Calculated properties

r2SCAN+rVV10 run on ordered Sr0.5Ca0.5I2(20-1) surface [P2/m] finished: surface energy per unit area = 0.19 J m⁻²
r²SCAN run on Ta3Rh [Pm-3n], (321) surface finished: surface energy per unit area = 3.02 J m⁻²
r²SCAN run on La2Ni4SnSb3 [P-4m2], (100) surface, no spin finished: surface energy per unit area = 0.96 J m⁻²
r²SCAN run on ordered BeCd0.875Zn0.125Sn2P4(101) surface [P-4] finished: surface energy per unit area = 0.84 J m⁻²
r²SCAN run on uranium dodecaboride(111) surface [Fm-3m] finished: surface energy per unit area = 3.18 J m⁻²
r²SCAN run on ScMn2O4(101) surface [Imma] (remark: perhaps lowered by a distortion) finished: surface energy per unit area = 1.06 J m⁻²
r²SCAN run on ZnMg2S3(010) surface [Fdd2] finished: surface energy per unit area = 0.60 J m⁻²
r²SCAN run on Al4Rh2Sc5(230) surface [Pbam] finished: surface energy per unit area = 1.72 J m⁻²
r²SCAN run on CaNi5 [P6/mmm], (21-30) surface, no spin finished: surface energy per unit area = 1.95 J m⁻²
r²SCAN run on orthorhombic ZnSiN2 [Pna21], (210) surface (remark: may be polar) finished: surface energy per unit area = 2.31 J m⁻²
r2SCAN+rVV10 run on AlCd2AgTe4(101) surface [I-42m] finished: surface energy per unit area = 0.44 J m⁻²
r²SCAN run on Be2MnSi(0001) surface [R3m] finished: surface energy per unit area = 1.50 J m⁻²
r²SCAN run on SrAl12 [I4/mmm], (112) surface finished: surface energy per unit area = 0.89 J m⁻²
r²SCAN run on neodymium hexaboride(111) surface [Pm-3m] finished: surface energy per unit area = 1.55 J m⁻²
r²SCAN run on Sm2C2Te(111) surface [C2/m] finished: surface energy per unit area = 0.57 J m⁻²
GGA-PBEsol run on orthorhombic strontium metaplumbate(100) surface finished: surface energy per unit area = 0.94 J m⁻²
GGA-PBEsol run on CdPdZr4(102) surface [P4/mmm] finished: surface energy per unit area = 1.78 J m⁻²
r²SCAN run on ordered Na0.5Li0.5Bi(100) surface [P4/mmm] finished: surface energy per unit area = 0.38 J m⁻²
r2SCAN+rVV10 run on ordered Mg0.8Hg0.2S(11-26) surface [R3m] (remark: perhaps lowered by a distortion) finished: surface energy per unit area = 0.88 J m⁻²
r2SCAN+rVV10 run on Cu2AgSbSe4(213) surface [I-4] finished: surface energy per unit area = 0.46 J m⁻²
r²SCAN run on KZnSb [P63/mmc], (0001) surface finished: surface energy per unit area = 0.40 J m⁻²
r²SCAN run on ZnNiZr4(312) surface [I422], spin-paired calculation finished: surface energy per unit area = 1.75 J m⁻²
r²SCAN run on CuPrGe2(131) surface [Cmcm] finished: surface energy per unit area = 0.88 J m⁻²
r²SCAN run on Zr5NiSn3 [P63/mcm], (11-20) surface, no spin finished: surface energy per unit area = 1.58 J m⁻²